Within DFT-r2SCAN, CoPW in No. 189 is found to have an Im ε_inter at ħω = 0.5 eV of 57, an Im ε_inter at ħω = 0.75 eV of 30, an Im ε_inter at ħω = 1 eV of 38, an Im ε_inter at ħω = 1.25 eV of 34, an Im ε_inter at ħω = 1.5 eV of 35 and an Im ε_inter at ħω = 2 eV of 20.
Within DFT-r2SCAN, BiCuPtS3 in P212121 is found to have a bulk modulus of elasticity of 70.1 GPa.